compound; case; functional; remark; result
an O vacancy with added 2 H near the interface of amorphous La2O3 on amorphous SiO2; 0.5 Å into the amorphous La2O3 from interface 1; r²SCAN; "one site in one model; a metastable level in HSE06; its depth differs with its charge; the same calculation in HSE06 missed its lab check"; trap energy ET − EV for the +1/0 transition, with respect to the a-La2O3 valence band 1.43 eV
extra H atom at an interstitial site near the amorphous La2O3/amorphous HfO2 interface; 2.6 Å from interface 1 in a-HfO2, bonded to 1 O for q = +1 and to 1 Hf + 2 La for q = -1; HSE; "one site in one model; a metastable level; the H stays a proton, with its electrons on the stack's own atoms; a charge may be bound only by the small cell; its depth differs with its charge; this method missed its lab check"; "trap energy ET − EV for the 0/-1 transition, with respect to the a-La2O3 valence band 1.54 eV; EC − Et (0/-1, a-La2O3) 3.18 eV; trap energy ET − EV for the 0/-1 transition, with respect to the a-HfO2 valence band 2.22 eV; EC − Et (0/-1, a-HfO2) 3.34 eV"